Simulation summary

compound & case & method & remark & result \\
\hline
a parallel bilayer of CdI2-type ZnCl2 on GaS in AbbA CaB stacking & sites lettered from the bottom, anions in capitals, strained to a common lattice & DFT (LDA) & not checked against measurements & stacking energy relative to AbbA BcA 1.82 meV per unit cell; interlayer distance between facing atomic planes 3.020 Å; potential step (top vacuum minus bottom vacuum) 108.5 mV; interlayer shear mode frequency in the rigid-layer approximation 16.4 cm-1; rigid-layer LBM frequency 32.0 cm-1 \\
bilayer of HfSSe (S-Hf-Se from the bottom) on GaSe with its upper layer shifted 7/12 of the cell's long diagonal from AbbA AbC stacking & sites lettered bottom to top, anions in capitals, strained to a common lattice, AbbA BcA at 1/3 & r2SCAN+rVV10 & not checked against measurements & stacking energy relative to AbbA BcA 16.96 meV per unit cell; interlayer distance between facing atomic planes 3.281 Å; potential step (top vacuum minus bottom vacuum) -61.7 mV \\